Computed values

r²SCAN gives Ni21Ga2B6 [Fm-3m] a formation energy from the elements of -0.29 eV atom⁻¹.
r²SCAN predicts that CrIr3 [I4/mmm] has a formation energy from the elements of -0.19 eV atom⁻¹.
r²SCAN gives Ti6Sn2H [#139] a formation energy from the elements of -0.39 eV atom⁻¹.
r²SCAN predicts that TiTa6V12WS38 [#1] has a formation energy from the elements of -1.14 eV atom⁻¹.
r²SCAN predicts that Cu3HfS4 [Amm2] has a formation energy from the elements of -0.80 eV atom⁻¹.
r²SCAN predicts that LaRu2Ge2 [I4/mmm] has a formation energy from the elements of -0.74 eV atom⁻¹.
HSE06 predicts that NaScSiO4 [#62] has a formation energy from the elements of -3.04 eV atom⁻¹.
r²SCAN gives Ca7Zn4Ge6 [#65] a formation energy from the elements of -0.62 eV atom⁻¹.